Q: What does DFT-r2SCAN give for Ru on Al's site in Al8SbAs7 (space group F-43m) (an ordered alloy, on the 16e site with 3 As + 1 Sb neighbours at a mean 2.49 Å) (remark: this charge state isn't settled)?
A: The ruthenium Bader net charge at a total defect charge of -1 is 0.00 e.